Calculated properties

Au₂Pb₅Tb in P4/nmm by r²SCAN => enthalpy of formation -0.34 eV atom⁻¹
chromous sulfide in Cmcm by r²SCAN => enthalpy of formation -0.86 eV atom⁻¹ [expt.: CrS (phase not stated): formation enthalpy = -150.5 kJ/mol (298.15 K)]